GGA-PBE predicts that ZnMg<sub>3</sub>O<sub>4</sub> [No. 221] has a computed smallest direct gap of 3.180 eV.

GGA-PBEsol predicts that NbTaO<sub>5</sub> [No. 6] has a volume of 13.8 Å³/atom.

HSE predicts that alpha-LiH<sub>2</sub>N [No. 82] has a computed smallest direct gap of 5.146 eV.

LDA predicts that MoW<sub>3</sub>S<sub>5</sub>Se<sub>3</sub> [No. 6] (at p = 8 GPa) has a computed smallest direct gap of 1.044 eV.